{"formula": "reaction CHCHCHC* + O* → CCHCHC* + OH* on the Ni(111) surface", "xc": "harmonic transition-state theory on optB88-vdW//rev-vdW-DF2", "remark": "the same calculation in rev-vdW-DF2 missed its lab check on barriers", "base-10 logarithm of the per-site forward rate constant in s⁻¹ at 200 °C and unit coverages": 0.0, "base-10 logarithm of the per-site forward rate constant in s⁻¹ at 300 °C and unit coverages": 2.4, "base-10 logarithm of the per-site forward rate constant in s⁻¹ at 400 °C and unit coverages": 4.1, "log10 of the reverse rate constant in s⁻¹ at 300 °C, per site at unit coverages": 3.3}
{"formula": "MoCl5_ads + SiH3_ads → MoCl4_ads + SiH3Cl_ads over Mo(110)", "xc": "harmonic transition-state theory on rev-vdW-DF2", "remark": "this method missed its lab check on barriers; only an estimate, as no saddle converged; further bonds break past the saddle", "base-10 logarithm of the per-site forward rate constant in s⁻¹ at 200 °C and unit coverages": 5.9, "base-10 logarithm of the per-site forward rate constant in s⁻¹ at 300 °C and unit coverages": 7.0, "base-10 logarithm of the per-site forward rate constant in s⁻¹ at 400 °C and unit coverages": 7.8, "log10 of the reverse rate constant in s⁻¹ at 300 °C, per site at unit coverages": 3.7}
{"formula": "the reaction Ta(NH2)Cl3* → Ta(NH)Cl3* + H* on N-terminated ε-TaN(10-11)", "xc": "harmonic transition-state theory on optB88-vdW//rev-vdW-DF2", "remark": "the same calculation in rev-vdW-DF2 missed its lab check on barriers; the saddle is mainly another motion than the bond's breaking; further bonds break past the saddle", "log10 of the forward rate constant in s⁻¹ at 200 °C": 3.7, "log10 of the forward rate constant in s⁻¹ at 300 °C": 5.2, "log10 of the forward rate constant in s⁻¹ at 400 °C": 6.4, "log10 of the reverse rate constant in s⁻¹ at 300 °C, per site at unit coverages": -5.0}
{"formula": "N2H4(ads) → NH2NH(ads) + H(ads) on Rh(211) at a NH precoverage of 9.4 nm⁻²", "case": "1.07 nm² cell", "xc": "harmonic transition-state theory on r2SCAN+rVV10//rev-vdW-DF2", "remark": "the same calculation in rev-vdW-DF2 missed its lab check on clean surfaces' barriers; the surface itself rearranges; the slab's lower magnetic state isn't used", "log10 of the forward rate constant in s⁻¹ at 200 °C": 1.4, "log10 of the forward rate constant in s⁻¹ at 300 °C": 3.3, "log10 of the forward rate constant in s⁻¹ at 400 °C": 4.6, "log10 of the reverse rate constant in s⁻¹ at 300 °C, per site at unit coverages": 0.2, "decadic logarithm of the reactive sticking coefficient at 300 °C in the absence of blocking by the layer": -5.5}
{"formula": "the reaction Cu(dmap)* → Cu* + dmap* on Al-terminated θ-CuAl2(001)", "case": "dmap: 1-dimethylamino-2-propoxide", "xc": "harmonic transition-state theory on rev-vdW-DF2", "remark": "this method missed its lab check on barriers; the saddle has no imaginary mode on a rigid slab; the surface itself rearranges", "log10 of the forward rate constant in s⁻¹ at 200 °C": 8.3, "log10 of the forward rate constant in s⁻¹ at 300 °C": 9.0, "log10 of the forward rate constant in s⁻¹ at 400 °C": 9.6}
{"formula": "the reaction Al(CH3CH(CH2)CH3)(CH3O)* → Al(CH3O)* + CH3CH(CH2)CH3* on Al-terminated Al3Ta(110)", "xc": "harmonic transition-state theory on rev-vdW-DF2", "remark": "this method missed its lab check on barriers; no saddle, and the path may rise further", "log10 of the forward rate constant in s⁻¹ at 200 °C": 1.9, "log10 of the forward rate constant in s⁻¹ at 300 °C": 3.9, "log10 of the forward rate constant in s⁻¹ at 400 °C": 5.3, "log10 of the reverse rate constant in s⁻¹ at 300 °C, per site at unit coverages": 11.6}
{"formula": "reaction Co(cyclo[CCHCHCHCH])(CO)2* → Co(CO)2* + cyclo[CCHCHCHCH]* on Co/Si-terminated CoSi(100)", "xc": "harmonic transition-state theory on RPBE//rev-vdW-DF2", "remark": "the barrier may be far too high, as the path may not begin at the reactant's lowest pose; only an estimate, as no saddle converged", "log10 of the forward rate constant in s⁻¹ at 200 °C": 5.8, "log10 of the forward rate constant in s⁻¹ at 300 °C": 7.3, "log10 of the forward rate constant in s⁻¹ at 400 °C": 8.3, "log10 of the reverse rate constant in s⁻¹ at 300 °C, per site at unit coverages": 8.6}
{"formula": "the reaction SiCl3CH2CHCH2* → SiCl2CH2CHCH2* + Cl* on Ni/Si-terminated NiSi(111)", "xc": "harmonic transition-state theory on optB88-vdW//rev-vdW-DF2", "remark": "the same calculation in rev-vdW-DF2 missed its lab check on barriers", "log10 of the forward rate constant in s⁻¹ at 200 °C": 3.5, "log10 of the forward rate constant in s⁻¹ at 300 °C": 5.0, "log10 of the forward rate constant in s⁻¹ at 400 °C": 6.1, "log10 of the reverse rate constant in s⁻¹ at 300 °C, per site at unit coverages": -4.7, "log10 of the reactive sticking probability at 300 °C": 0.0}
{"formula": "SiHCl3* dissociation to SiHCl2* + Cl* on Si-terminated IrSi(011) (cell axes ordered b < a < c)", "xc": "harmonic transition-state theory on RPBE//rev-vdW-DF2", "remark": "the path may rise further; only an estimate, as no saddle converged; the reactant is unbound in this method, so this means little", "log10 of the forward rate constant in s⁻¹ at 200 °C": 10.3, "log10 of the forward rate constant in s⁻¹ at 300 °C": 10.6, "log10 of the forward rate constant in s⁻¹ at 400 °C": 10.8}
{"formula": "surface reaction cyclo[C(CH2)CCCCHCH](ads) → cyclo[C(CH)CCCCHCH](ads) + H(ads) on Ru(10-15)", "xc": "harmonic transition-state theory on RPBE//rev-vdW-DF2", "log10 of the forward rate constant in s⁻¹ at 200 °C": 5.7, "log10 of the forward rate constant in s⁻¹ at 300 °C": 7.0, "log10 of the forward rate constant in s⁻¹ at 400 °C": 7.9, "log10 of the reverse rate constant in s⁻¹ at 300 °C, per site at unit coverages": 7.6}
{"formula": "*MoO(OH)N + *H → *MoON + *H2O over Mo/N-terminated β-phase Mo2N(001)", "xc": "harmonic transition-state theory on r2SCAN+rVV10//rev-vdW-DF2", "remark": "the same calculation in rev-vdW-DF2 missed its lab check on barriers; the saddle is only one stage's, and another may be higher; DFT didn't follow the whole path", "base-10 logarithm of the per-site forward rate constant in s⁻¹ at 200 °C and unit coverages": -8.5, "base-10 logarithm of the per-site forward rate constant in s⁻¹ at 300 °C and unit coverages": -4.6, "base-10 logarithm of the per-site forward rate constant in s⁻¹ at 400 °C and unit coverages": -1.9, "log10 of the reverse rate constant in s⁻¹ at 300 °C, per site at unit coverages": 8.8}
{"formula": "adsorbed SiH4 + adsorbed Cl → adsorbed SiH3 + adsorbed HCl on Si-terminated CoSi2(111)", "xc": "harmonic transition-state theory on optB88-vdW//rev-vdW-DF2", "remark": "the same calculation in rev-vdW-DF2 missed its lab check on barriers; an adsorbed state has a lower form, perhaps behind a barrier; only an estimate, as no saddle converged", "base-10 logarithm of the per-site forward rate constant in s⁻¹ at 200 °C and unit coverages": 6.6, "base-10 logarithm of the per-site forward rate constant in s⁻¹ at 300 °C and unit coverages": 7.6, "base-10 logarithm of the per-site forward rate constant in s⁻¹ at 400 °C and unit coverages": 8.2}
{"formula": "cleavage of oxygen from surface-bound MoO2, with MoO and O both staying adsorbed, on Mo3Si(110) terminated by silicon", "xc": "harmonic transition-state theory on RPBE//rev-vdW-DF2", "log10 of the forward rate constant in s⁻¹ at 200 °C": -1.0, "log10 of the forward rate constant in s⁻¹ at 300 °C": 1.4, "log10 of the forward rate constant in s⁻¹ at 400 °C": 3.1, "log10 of the reverse rate constant in s⁻¹ at 300 °C, per site at unit coverages": 9.6}
{"formula": "decomposition of surface-bound CH3O to surface-bound HCHO and hydrogen adatom on Ir(211)", "xc": "harmonic transition-state theory on rev-vdW-DF2", "remark": "this method missed its lab check on barriers", "log10 of the forward rate constant in s⁻¹ at 200 °C": 9.5, "log10 of the forward rate constant in s⁻¹ at 300 °C": 10.0, "log10 of the forward rate constant in s⁻¹ at 400 °C": 10.4, "log10 of the reverse rate constant in s⁻¹ at 300 °C, per site at unit coverages": 4.8}
{"formula": "CH3CH(CH3)CH(CH3)CH3* → CH3CH(CH3)C(CH3)CH3* + H* step on ruthenium/silicon-terminated CsCl-type RuSi(110)", "xc": "harmonic transition-state theory on optB88-vdW//rev-vdW-DF2", "remark": "the same calculation in rev-vdW-DF2 missed its lab check on barriers; the barrier may be too low, as DFT didn't follow the whole path", "log10 of the forward rate constant in s⁻¹ at 200 °C": -2.4, "log10 of the forward rate constant in s⁻¹ at 300 °C": 0.1, "log10 of the forward rate constant in s⁻¹ at 400 °C": 1.9, "log10 of the reverse rate constant in s⁻¹ at 300 °C, per site at unit coverages": 5.4, "log10 of the reactive sticking probability at 300 °C": -10.4}
{"formula": "reaction TiBr4* + SiH3* → TiBr3* + SiH3Br* on Si-terminated C49-TiSi2(021) (axes a < c < b)", "xc": "harmonic transition-state theory on rev-vdW-DF2", "remark": "this method missed its lab check on barriers; the barrier may be too low, as DFT didn't follow the whole path; a lower minimum lies just before the saddle; DFT didn't follow the whole path", "base-10 logarithm of the per-site forward rate constant in s⁻¹ at 200 °C and unit coverages": 5.2, "base-10 logarithm of the per-site forward rate constant in s⁻¹ at 300 °C and unit coverages": 6.4, "base-10 logarithm of the per-site forward rate constant in s⁻¹ at 400 °C and unit coverages": 7.3}